Task: estimate the DFT-HSE06 result for La3In2Ga(10-10) surface (P-3m1) (14.1 Å thick).
Answer: electronic density of states near the Fermi level (within about 0.2 eV) 0.386 states/eV per atom

Q: What does r²SCAN-L give for Zr5TaAsN5 (P1) (intermediate pair configuration)?
A: The electronic density of states near the Fermi level (within about 0.4 eV) is 0.340 states/eV per atom.

Q: What does r²SCAN+rVV10 give for CaLaNi4Ge2(11-20) surface (P-6m2) (6.1 Å thick)?
A: The E_vac − EF is 3.6 eV.

Task: estimate the DFT-HSE06 result for chlorine at the sulfur position (site 4 of 4) in a sheet of Hf3TiS4Se4 (site fraction 1/12) (remark: doubtful).
Answer: calculated widest band gap in the vicinity of the Fermi level 0.743 eV, net spin magnetisation per cell 1 μ_B and largest atomic spin magnetic moment 0.726 μ_B

Q: What does r²SCAN+rVV10 give for Ag7Al (P4/mmm) (remark: doubtful)?
A: The electronic density of states near the Fermi level (within about 0.4 eV) is 0.282 states/eV per atom.

Task: estimate the PET-OMAD-S (machine-learned potential) result for Pd6InSn7 (Cm).
Answer: bulk modulus 100 GPa

Task: estimate the DFT-HSE06 result for La3Cu(110) surface (P4/mmm) (10.3 Å thick).
Answer: calculated E_gap 0.0 eV

Q: What does PBE0 give for technetium at the rhenium position in scheelite-type rubidium perrhenate (site fraction 1/8)?
A: The calculated widest band gap in the vicinity of the Fermi level is 5.971 eV and the calculated energy separation between the highest filled and lowest empty states is 5.971 eV.